the gas-phase dissociative ionization e⁻ + SiCl2(NH3) → SiCl(NH3) + Cl⁺ + 2 e⁻
functional: ωB97M-V//ωB97X-D3(BJ)
remark: not checked against measurements
thermochemical reaction threshold ΔE(0 K): 17.54 eV

β-Si3N4(0001) with 6.0 NH2 and 6.0 NH per nm², band of the symmetric N-H stretch of NH2 bonded to Si (2 modes per cell) at the reacting site after the step N-H* + Hf(NEtMe)4 → N-Hf(NEtMe)3* + HNEtMe, 1.5 nm² cell
functional: rev-vdW-DF2
remark: not checked against measurements; the product may have lower forms
IR intensity per cell with the field normal to the surface: 6.7 km/mol

OH/H-terminated Si(100)-(2×1) (one of each per dimer, all OH on the same side of the dimer row), surface Si atom (bonded to O and 2 Si, and to O of the adsorbate; 1.5 Å below the adsorbate-free surface's top heavy atom) beside reacted N2O (split into N2 (with no bond to the surface) and O (on Si)), coverage 0.85 per nm²
functional: r²SCAN on r²SCAN+rVV10 geometries
remark: other products may be lower
Bader charge on Si in the ground state: 1.70 e
Bader atomic charge q(Si) in the core-hole final state, hole charge counted: 0.89 e

m-hafnium oxide, Y(Hf), charge 0, spin 1/2, about C1 symmetry, nucleus: Hf with 7 O at 2.04 to 2.22 Å, 2.14 Å from the atom with the most spin, mean of 2 alike
functional: PBEsol on HSE06 geometries
remark: a lower, rearranged state exists; the isotropic part lacks core polarization
A_iso(¹⁷⁷Hf): -12.1 MHz
¹⁷⁷Hf dipolar HFC A_dip (A∥ = A_iso + 2A_dip): -0.34 MHz

R3m InGaZnO4 with Al substituted for 4% of the Zn atoms (4.9×10²⁰ cm⁻³), crystal with Ga and Zn in separate layers, periodic array of neutral dopants, at the undoped r2SCAN lattice, no spin-orbit coupling
functional: r2SCAN meta-GGA
remark: not checked against measurements
height of the Fermi level above the conduction band bottom: 0.785 eV

single gas-phase pair of neutral H and K atoms, lowest electronic state found, relative to the separate atoms
functional: scalar-relativistic CCSD(T)
remark: not checked against measurements; less sure, as one determinant describes the pair poorly
pair potential V(r) at r = 0.25 Å: 335.3 eV

elementary step CH3CHCH2* → CH2CHCH2* + H* at the Co/Si-terminated (100) surface of CoSi
functional: rev-vdW-DF2
remark: this method missed its lab check
Ea from the adsorbed reactant: 0.61 eV
transition-state level on the energy profile, with the gas-phase reactant as zero: -0.71 eV

Ti_6/graphene, lowest form found, unreacted with the surface
functional: DFT (PBEsol)
remark: the same calculation in r2SCAN+rVV10 missed its lab check
energy per atom to break the cluster up completely into isolated adatoms on the surface: 1.88 eV
binding energy of one atom to the rest of the adsorbed cluster, relative to an isolated adatom (positive if bound): 2.43 eV
excess energy per atom relative to the bulk metal: 1.84 eV
energy released per atom on forming the adsorbed cluster from free gas-phase atoms (positive if exothermic): 3.98 eV
ΔE of fission into supported clusters of size 4 and 2: 2.65 eV
ΔE of fission into supported clusters of size 3 and 3: 2.26 eV

clean Si-Co-Si trilayer-terminated CoSi2(111), surface Si atom (bonded to 3 Co and 2 Si, and to S of the adsorbate; level with the adsorbate-free surface's top heavy atom) beside intact adsorbed COS, coverage 0.91 per nm²
functional: r²SCAN ΔSCF on r²SCAN+rVV10 geometries
remark: its lab check passed, but had no case like this; at best metastable, as a reacted form is lower
EB(Si 2p3/2) (EF = 0, calibrated to one experimental line): 99.46 eV
Si 2p3/2 core-level shift with respect to the substrate line: 0.07 eV
initial-state contribution to the Si 2p3/2 core-level shift relative to the substrate peak: 0.12 eV
Si 2p3/2 core-level shift from the substrate line (final-state part only): -0.05 eV

the reaction MoO(NH)Cl4* → MoO(NH)Cl3* + Cl* on Mo/N-terminated β-Mo2N(001)
functional: optB88-vdW//rev-vdW-DF2
remark: the same calculation in rev-vdW-DF2 missed its lab check
Ea from the adsorbed reactant: 0.02 eV

the reaction CHCHCCHCHO* → CCHCCHCHO* + H* on Ru(0001)
functional: rev-vdW-DF2
remark: this method missed its lab check
Ea from the adsorbed reactant: 0.36 eV

bare Mo(110), surface Mo atom (bonded to 10 Mo, and to C and O of the adsorbate; level with the adsorbate-free surface's top heavy atom; one of 6 alike) beside the adsorbed product of the step Mo(CO)6 → Mo(CO)5* + CO*, coverage 0.89 per nm²
functional: PBEsol ΔSCF on r²SCAN+rVV10 geometries
remark: its lab check passed, but had no case like this; the product may have lower forms
EB(Mo 3d5/2) (EF = 0, calibrated to one experimental line): 227.80 eV
Mo 3d5/2 core-level shift with respect to the substrate line: -0.10 eV

gaseous ZnMe(dmp), name: (3-dimethylaminopropyl)(methyl)zinc
functional: binary-encounter-Bethe (BEB) theory on Hartree-Fock orbitals with an ωB97M-V threshold
remark: not checked against measurements
total cross section for ionization by electron impact at 10 eV: 0.392 Å²
total cross section for ionization by electron impact at 12 eV: 1.05 Å²
total cross section for ionization by electron impact at 15 eV: 2.85 Å²
total cross section for ionization by electron impact at 20 eV: 7.15 Å²
total cross section for ionization by electron impact at 30 eV: 13.8 Å²
total cross section for ionization by electron impact at 50 eV: 19.6 Å²

an isolated pair of neutral Ag and Pb atoms, lowest electronic state found, relative to the separate atoms
functional: scalar-relativistic CCSD(T)
remark: not checked against measurements
pair potential V(r) at r = 0.9 Å: 517.6 eV
pair potential V(r) at r = 1 Å: 329.8 eV
pair potential V(r) at r = 1.1 Å: 215.0 eV

HBr(ads) on a-SiO2, Si-CH3 site density 4.1 /nm², coverage 0.69 per nm², intact
functional: RPBE-D3//r²SCAN+rVV10
remark: not checked against measurements; one small patch, and a learned potential made the glass
adsorption energy, negative when adsorption is favourable: -0.38 eV

4H-silicon carbide, Cd(Si), in its lowest form at each charge
functional: DD-r²SCAN
remark: not checked against measurements
lowest eigenvalue of the elastic dipole tensor in charge state -1, with the Fermi level at the VBM (positive for lattice expansion): 10.0 eV
intermediate principal component of the defect elastic dipole in charge state -1, Fermi energy at the valence-band maximum, positive for a defect that expands the host: 16.5 eV
maximum eigenvalue of the elastic dipole tensor Pij for q = -1 and EF = E_VBM (positive = expansive): 21.2 eV

Cl interstitial in amorphous In-Ga-Zn-O (In:Ga:Zn = 10:1:1), at a site where it rests at charge -1 as a chloride ion, with Cl bonded to In at 2.65 Å, In at 2.69 Å, In at 2.99 Å, In at 3.00 Å, Fermi level at the conduction band minimum, against ½Cl2
functional: HISS
remark: a learned potential made the glass; not checked against measurements; one site in one model
energy required to form the defect in charge state -1: -1.16 eV

amorphous In-Ga-Zn oxide (In:Ga:Zn = 5:1:3), O atom (neighbours Ga at 1.87 Å (which has 4 O), Zn at 1.88 Å (3 O), Zn at 1.91 Å (4 O); 2.86 Å from the defect) at an O vacancy (charge +2; the missing O was bonded to 2 In and 2 Zn; nearest metals In at 2.4 Å, Zn at 2.5 Å, Zn at 2.5 Å, In at 2.7 Å and Zn at 3.0 Å)
functional: LAK ΔSCF on r²SCAN geometries
remark: not checked against measurements; a learned potential made the glass; without the cell's charged background, about 0.2 eV higher per unit of positive charge
ΔEB(O 1s) with respect to the pristine-film O average: 0.39 eV

Mn-doped Σ9 (221)[1-10] symmetric tilt grain boundary of fcc Cu, one solute atom per 0.77 nm²
functional: r2SCAN meta-GGA
remark: only its sign was checked against measurements
Rice-Wang change in work of separation per solute atom, solute left in its as-cleaved position (negative if embrittling): 0.01 eV
solute-induced change in work of separation, without solute migration to a more stable surface site: 0.00 J/m2

clean strained Ge(001)-(2×1), ε∥ = −1.5%, reaction SiH2Cl2(g) → SiHCl2* + H* (dissociative adsorption) at the two atoms of one dimer (bare Ge and bare Ge), 2.48 nm² cell
functional: r²SCAN+rVV10
remark: this method missed its lab check on barriers
activation energy from the adsorbed state: 0.52 eV
transition state energy with respect to the isolated reactants: 0.09 eV
activation energy for the back reaction: 1.76 eV
overall barrier height, largest energy difference between any state and a later, higher one: 0.52 eV

glassy InGaZnO4, In atom (bonded to 5 O; 3.79 Å from the defect) at an O vacancy holding two H (charge 0; as two H on metals; the missing O was bonded to 1 In and 2 Ga; nearest metals Ga at 2.0 Å, Ga at 2.0 Å, In at 2.4 Å, Zn at 2.9 Å and Zn at 3.0 Å)
functional: r2SCAN meta-GGA
remark: not checked against measurements; a learned potential made the glass; with the core hole its sign may differ
initial-state contribution to the In 1s binding energy shift from the average over In atoms in the defect-free film: 0.03 eV
initial-state ΔBE(In 1s) vs. the same atom without the defect: -0.23 eV

rutile TiO2 in P42/mnm, Fe on Ti's site, charge 0, spin 2, about D2h symmetry, nucleus: O with 3 Ti at 1.95 to 1.96 Å, 4.54 Å from the atom with the most spin, mean of 2 alike
functional: HSE06 hybrid DFT
¹⁷O A-tensor eigenvalue of smallest magnitude: -0.16 MHz
¹⁷O HFC principal value Aii (second largest in magnitude): -0.22 MHz
¹⁷O A-tensor eigenvalue of largest magnitude: -0.85 MHz
core spin-polarisation contribution to A_iso(¹⁷O): 0.05 MHz

gaseous V(NtBu)(NH2)3
functional: PBE0-D3(BJ)
d_min(V-N), central atom to ligand: 1.610 Å
longest V-N bond length, centre to ligand: 1.852 Å
IAO charge on the central V: 1.28 e
q(V) of the central atom from Bader analysis: 2.07 e

YF3 surface with (010) orientation, reaction Y* + 3 F* + 2 NH3(g) → Y vacancy + YF3(NH3)2(g) at a top Y atom (originally bonded to 8 F), 1.66 nm² cell
functional: HSE06-D3(BJ)//r²SCAN+rVV10
remark: not checked against measurements
overall reaction energy per removed atom: 3.61 eV

all-amorphous HfO2-on-Al2O3 stack, Hf atom (bonded to 5 O at 1.94 to 2.13 Å; 4.3 Å into the amorphous HfO2 from the interface) in a stack
functional: r²SCAN ΔSCF on HSE06 geometries
remark: atoms' shifts narrowly missed their lab check; one small model of the interface; the frozen core made Hf's shifts 21% too large in test molecules
Hf 4f BE shift (reference: mean peak position inside the amorphous HfO2 film): -0.01 eV

A15 Nb3Ga in Pm-3n, r2SCAN structure
functional: HSE06 + Boltzmann transport with a constant relaxation time
remark: the same calculation in r2SCAN missed its lab check on Hall coefficients for a constant mean free path; the lattice has imaginary phonons at 295 K in one or more functionals; the mean Hall coefficient's sign depends on the scattering that is assumed
weak-field ordinary Hall coefficient at 295 K: 0.767 ×10⁻¹⁰ m³/C

intermediate in the aqueous cleavage of the Sn-O bond of Sn(OH)3-OGa(OH)2(H2O) (a cluster model of an oxide of In, Ga, Zn or Sn, such as IGZO or ITO) by HF, 3 further explicit waters, etchant at 1 mol/L, a path on which the metal first binds the new group; at this point: with the bond whole and a new group other than water on the metal
functional: ωB97M-V/SMD//B3LYP-D4
Wiberg bond index (WBI) for the Sn-O bond to the departing group: 0.36
IAO partial charge of the central Sn: 2.00 e
net atomic charge of the leaving O from IAO population analysis: -0.84 e
Wiberg bond index of the newly formed Sn–F bond: 0.46

otherwise clean InP(110), reaction C2H5* → H* + C2H4(g) (β-hydride elimination; the group's β H atom goes to a surface P atom that is bonded to its site) at two bonded surface atoms (In-C2H5 and bare P), 1.47 nm² cell
functional: r²SCAN+rVV10
remark: not checked against measurements; the reference surface relaxed to a lower form
activation energy: 1.03 eV
ΔE‡_rev (adsorbed products): 0.54 eV

gas-phase reaction MoO2(iPr-amd)2 + NH3 → MoO2(NH2)(iPr-amd) + HiPr-amd, iPr-amd: N,N'-diisopropylacetamidinato
functional: ωB97M(2)//PBE0-D3(BJ)
remark: not checked against measurements; the saddle lies below the separated products; the barrier from the reactants' complex may be much higher
one-step enthalpic barrier at 298 K, measured from the isolated reactants: 70.2 kJ/mol

O_i in a-In-Zn-O (In:Zn = 2:1), at a site where it rests at charge 0 as a peroxide ion, with O bonded to In at 2.07 Å, In at 2.37 Å, and O bonded to Zn at 2.02 Å, In at 2.26 Å, In at 2.28 Å, Fermi level at the conduction band minimum, against ½O2
functional: HISS
remark: a learned potential made the glass; not checked against measurements, and a related check on crystals missed; a single hole may be bound too weakly; one site in one model; includes a lasting rearrangement of the glass
energy required to form the defect in charge state -1: 0.45 eV

HfO2:Sr (tetragonal P42/nmc, 6.25 cat.% Sr, compensating V_O at 3.12% of O sites, dopants sequentially filling adjacent cation planes ⊥ polar-phase c axis), stress-free, Hf30Sr2O62 cell
functional: r²SCAN+rVV10
remark: not checked against measurements; the tetragonal cell is distorted, and is tetragonal only on average
shortest edge length of the pseudo-cubic unit cell: 5.095 Å
middle pseudocubic lattice parameter: 5.108 Å
longest pseudocubic lattice parameter: 5.146 Å

hydroxyl-covered wurtzite-type ZnO(0001) bearing 5.6 bridge-bonded OH groups per square nanometer, S atom (in CH3O3S; bonded to 3 O and C) of the adsorbed product of the step OH* + MeSO3H → O3SMe* + H2O, coverage 0.92 per nm²
functional: r²SCAN on r²SCAN+rVV10 geometries
remark: the slab has an unscreened polarization field; the product may have lower forms
Bader charge on S in the ground state: 3.22 e
Bader atomic charge q(S) in the core-hole final state, hole charge counted: 2.37 e
adsorbate Bader electron gain in the core-hole state (overstates charge transfer): 0.17